Calculations on Pt2FePd5 [I4/mmm] with vdW-DF-cx (remark: doubtful: it includes the strain energy of another functional's geometry) yield a ΔE_mix vs. Pm-3m PtPd3 and Pm-3m PtFe3 of -45.01 meV per atom.